Calculated properties

We ran DFT-r2SCAN on an In atom occupying a Ge lattice site (InGe) (site 2 of 2) in La₈PtGe₅ [#82] (1 in 10) and found that its substitutional energy is 1.4 eV.